First-principles data

crystal & space group & case & theory & remark & electronic DOS in a window of about ±0.4 eV centered on the Fermi energy [states/eV per atom] \\
\hline
trigonal HfZrTiN$_{3}$ (hafnium zirconium titanium nitride) & #156 & - & SCAN & - & 0.342 \\
δ-MoN & P63mc & F substituting for N (site 2 of 2), 1 in 16 & PW91 & - & 0.412 \\
tetragonal WGeSi & #107 & - & PBE & - & 0.191 \\
hexagonal WRh$_{3}$ intermetallic & #194 & neutral vacant W site, under +1% of biaxial strain in the (0001) plane, 24-atom cell & AM05 & - & 0.900 \\
FeSi-type PtAl & - & Ga substituting for Al, 25% Ga & rev-vdW-DF2 & doubtful & 0.188 \\
Mo$_{2}$GaC MAX phase & - & - & PBE & - & 0.574 \\
trigonal InGaNAs & #156 & S substituting for As, 25% S & PBEsol & - & 0.262 \\
Y2BNBr2 & - & P substituting for N in a sheet, 1 in 4 & PW91 & - & 0.220 \\
orthorhombic TaWN$_{2}$ (tantalum tungsten nitride) & #25 & Ru substituting for Ta (site 2 of 2), 1 in 6 & AM05 & - & 0.367 \\
orthorhombic NiCuZn$_{2}$ intermetallic & #47 & Pd substituting for Ni, under -2.4% of biaxial strain in the (010) plane ({001} on the underlying tetragonal axes), 1 in 8 & r²SCAN & - & 0.356 \\
monoclinic GeCSi$_{6}$ & #8 & - & PBE & - & 0.053 \\
beta-Ti3Au & Pm-3n & neutral H interstitial, 32-atom cell & r²SCAN & - & 0.932 \\